Crystal  Space group  Case  Functional  Remark  Result
cubic scandium titanium nitride (Sc₃TiN₄)  Pm3̄m  -  WC  -  lowest optical phonon at the zone centre (negative if imaginary) 239.0 cm⁻¹
orthorhombic magnesium cadmium zinc oxide (MgCdZn₂O₄)  Amm2  +2% uniaxial strain along [100]  PBE  -  volume 14.1 Å³ per atom
orthorhombic strontium lead titanium oxide (SrPbTi₂O₆)  Pmm2  -  PBE  doubtful  mean electron mass 0.95 electron masses
Au2PbPSb  Amm2  +1.2% uniaxial strain along [010]  PBEsol  -  lattice constant a 11.92 Å; lattice constant b 3.562 Å; lattice constant c 11.98 Å; density 9.848 g/cm³; mean distance to the nearest neighbour 2.487 Å; shortest distance from Sb to its first shell of neighbours 2.490 Å